Computed values

Experimentally, N4Sn3 (γ, spinel, Fd-3m) has a shear modulus of 64 GPa (nanoindentation). Calculations on beta-N4Sn3 with PET-MAD-S 1.6 (machine-learned potential) yield a shear modulus (Hill average) of 34.20 GPa, a Young's modulus (Hill average) of 93.42 GPa, an elastic constant C11 of 150.7 GPa, an elastic constant C12 of 104.6 GPa, an elastic constant C13 of 71.48 GPa and an elastic constant C33 of 257.9 GPa.
Calculations on N3TaW2 in Amm2, No. 38 with DFT-PBEsol yield a lattice constant a of 2.874 Å, a lattice constant b of 2.873 Å, a lattice constant c of 14.93 Å, a density of 15.91 g/cm³, a mean distance to the nearest neighbour of 2.190 Å and a shortest distance from Ta to its first shell of neighbours of 2.200 Å.
With optB86b-vdW, we obtain for BiSbTe3 in R3m, No. 160 (remark: doubtful: the gap is so narrow that the bands may be crossed or inverted) a calculated smallest direct gap of 0.060 eV.
With PBE+D3, we obtain for AlGaPAs in Pmc21 (at 1 GPa) a volume of 22 Å³ per atom.
Calculations on In3O6Ti in R3, No. 146 with PET-OMat-S (machine-learned potential) yield an elastic constant C44 of 50.70 GPa, a Poisson's ratio (Hill average) of 0.322, a longitudinal speed of sound in a polycrystal of 5.716 km/s, a transverse speed of sound in a polycrystal of 2.926 km/s and an elastic Debye temperature of 416.7 K.
Calculations on a sheet of SnS (on the lattice of PbS) with DFT (r2SCAN) yield a calculated smallest direct gap of 1.803 eV.
Calculations on ordered Ga0.75Al0.25As in Pc, No. 7 with DFT-PBEsol yield a volume of 23 Å³ per atom.
With DFT-PBEsol, we obtain for ordered Na0.5Li0.5TaO3 in Cmmm, No. 65 (remark: doubtful) a hole mass (harmonic mean over directions) of 1.687 m_e.